DFT results

- Au8Ag3 (space group C2/m), (100) slab, film thickness 13.2 Å: HSE06 density of states within about 0.2 eV of the Fermi energy 0.216 states/eV per atom
- Nb2V2CN3 (space group P3m1): SevenNet-l3i5 (machine-learned potential) heat of formation -0.82 eV/atom
- Ti8Sn (space group I4/mmm), neutral Sn on the Ti site (next to 1 Sn and 11 Ti), 27-atom host supercell, Ti-rich regime: PET-MAD-S 1.6 (machine-learned potential) ΔE_f 0.29 eV
- V8W (space group I4/mmm), (101) slab, film thickness 5.7 Å: HSEsol work function φ 3.76 eV